Calculated properties

TiTa₂Nb₂ (C2/m, No. 12) / r2SCAN / specific surface energy of the easiest face in its most favourable termination 2.20 J/m2